O-site vacancy in a low-density amorphous InGaZnO4 model (4.75 g/cm³), mean of O bonded to 1 Ga and 2 Zn by DFT (r2SCAN) (remark: a learned potential made the glass; not checked against measurements) => energy relative to the average O site (charge +2) -0.12 eV